Calculated properties

Calculations on Hf3Zr2N5 in I4/mmm with MACE-MPA-0 (machine-learned potential) yield a softest optical mode frequency at q = 0 (negative if unstable) of 73.75 cm-1.
With MACE-MPA-0 (machine-learned potential), we obtain for CdSnO3 in C2/m (remark: without LO-TO splitting) a highest-frequency Γ mode without LO–TO splitting of 623 cm-1.
With PET-OMAD-S (machine-learned potential), we obtain for a two-dimensional crystal of ordered W0.5Mo0.5Se2 an E_form of -0.65 eV atom⁻¹.
With r²SCAN, we obtain for V6SiAs in Pm-3 an average volume per atom of 13.0 Å³ per atom.
Calculations on Ba2CeMoS6 in P4/mmm with PBEsol (remark: doubtful) yield a magnetic moment of 0.14 μ_B/atom.
With r²SCAN, we obtain for ordered InP0.5As0.5 in P-4m2 (remark: without LO-TO splitting) a highest-frequency Γ mode without LO–TO splitting of 298 cm-1.
With MACE-MPA-0 (machine-learned potential), we obtain for Mg4Sn2SiGeO12 in R3 an average volume per atom of 10.4 Å³ per atom.
Calculations on La3Sn4 in Cmcm with PBE+D3(BJ) yield a calculated electronic band gap of 0.00 eV.
With HSE06@PBE, we obtain for W2MoS4Se2 in Cm a calculated smallest valence-to-conduction band gap at the same k-point of 2.138 eV.
With PET-OMAD-S (machine-learned potential), we obtain for Pt3Zn3Sb2 in Pmm2 an average volume per atom of 16.9 Å³ per atom.
With PBEsol, we obtain for Ba3B6Ge2O16 in P-1 (+1% biaxial strain in the (001) plane) a calculated electronic band gap of 4.27 eV.
Calculations on ordered MgSe0.25Te0.75 in P-4m2 with PBE+D3 yield an E_form of -0.91 eV atom⁻¹.
Calculations on Mo3Ni3Ge2Si in P-6 with PBEsol yield a density of 9.045 g/cm3, a mean distance to the closest neighbouring atom of 2.378 angstrom, a unit cell dimension a of 5.973 angstrom, a lattice parameter c of 3.787 angstrom and a mean distance between the nickel site and the 12 closest atoms of 2.633 angstrom.
Calculations on SnGe3Se2Te2 in Pm ((001) in-plane biaxial strain of -1.5%) with rev-vdW-DF2 (remark: doubtful: the gap is so narrow that the bands may be crossed or inverted) yield a calculated electronic band gap of 0.08 eV.
Calculations on defect chalcopyrite HgIn2Se4 with PBEsol yield an E_form of -0.45 eV atom⁻¹.
Calculations on Ga2AlAs3 in P3m1 (on the lattice of Ga2AlP3) with PBEsol (remark: without LO-TO splitting) yield a highest-frequency Γ mode without LO–TO splitting of 417 cm-1.